First-principles data

formula	space group	theory	remark	result
monoclinic rubidium thallium indium oxide Rb<sub>3</sub>Tl<sub>2</sub>InO<sub>6</sub>	C2/m, #12	LDA	doubtful	m<sub>h</sub>* (harmonic average over directions) 1.579 mₑ
rhombohedral cesium niobium iodide CsNbI<sub>6</sub>	R-3m, #166	r2SCAN+D3(BJ)	-	m<sub>h</sub>* (harmonic average over directions) 1.418 mₑ
GaAl4P4N	P1	r2SCAN+D3(BJ)	-	m<sub>h</sub>* (harmonic average over directions) 0.461 mₑ
hexagonal Sr<sub>2</sub>Zn<sub>2</sub>Sb<sub>2</sub>O	P6<sub>3</sub>/mmc, #194	GGA-PBEsol	-	m<sub>h</sub>* (harmonic average over directions) 0.128 mₑ; Hill shear modulus 33.22 GPa; VRH Young's modulus 82.95 GPa; C11 107.2 GPa; C12 47.84 GPa
Li2TeI6	R-3	optB88-vdW	-	m<sub>h</sub>* (harmonic average over directions) 1.409 mₑ
cubic ordered Na<sub>1.25</sub>Li<sub>0.75</sub>O	P-43m, #215	mBJ	doubtful	m<sub>h</sub>* (harmonic average over directions) 2.977 mₑ
Zn2Cd2STe3	C2	r²SCAN	-	m<sub>h</sub>* (harmonic average over directions) 0.249 mₑ; maximum zone-centre vibrational frequency of the computational cell 281.4 cm-1; energy of mixing ΔE<sub>mix</sub> (reference states: Zn<sub>4</sub>STe<sub>3</sub> and Cd<sub>4</sub>STe<sub>3</sub>, both in space group I-42m) 3.721 meV atom⁻¹
KH3N3C3O3Cl	R3m	OFR2	doubtful	m<sub>h</sub>* (harmonic average over directions) 6.173 mₑ
SnGeSi2O8	Cmm2	LDA	-	m<sub>h</sub>* (harmonic average over directions) 1.331 mₑ
tetragonal Rb<sub>2</sub>GeCl<sub>5</sub>Br	I4mm, #107	MVS	doubtful	m<sub>h</sub>* (harmonic average over directions) 1.583 mₑ
rhombohedral beryllium zinc sulfide BeZn<sub>2</sub>S<sub>3</sub>	R3m, #160	r²SCAN	-	m<sub>h</sub>* (harmonic average over directions) 0.533 mₑ
tetragonal ordered Li<sub>0.5</sub>K<sub>0.5</sub>AlS<sub>2</sub>	I-4, #82	GGA-PBEsol	doubtful	m<sub>h</sub>* (harmonic average over directions) 2.588 mₑ
orthorhombic Cd<sub>2</sub>PbSe<sub>2</sub>S<sub>2</sub>	Fmm2, #42	r²SCAN	-	m<sub>h</sub>* (harmonic average over directions) 0.447 mₑ
trigonal beryllium cadmium zinc selenide Be<sub>3</sub>CdZn<sub>2</sub>Se<sub>6</sub>	P3m1, #156	GGA-PBEsol	-	m<sub>h</sub>* (harmonic average over directions) 0.439 mₑ; Hill shear modulus 31.16 GPa; VRH Young's modulus 80.88 GPa; C11 105.4 GPa; C12 44.29 GPa
trigonal sodium rubidium zinc sulfide NaRbZnS<sub>2</sub>	P3m1, #156	BEEF-vdW	doubtful	m<sub>h</sub>* (harmonic average over directions) 1.605 mₑ
trigonal potassium thallium sulfide KTlS	P3m1, #156	N12	-	m<sub>h</sub>* (harmonic average over directions) 1.242 mₑ; Hill shear modulus 6.81 GPa; VRH Young's modulus 17.56 GPa; C11 25.50 GPa; C12 8.82 GPa